Calculated properties

Ag1 Ga5 Ta2 (P4/mmm), on the lattice of Ta2AgAl5 / BEEF-vdW / average DOS within approximately ±0.2 eV of the Fermi level 0.480 states/eV per atom